DFT results

With r²SCAN+rVV10, we obtain for the barium calcium indium arsenide Ba₂CaIn₂As₄ in C2/m an incompressibility of 44 GPa.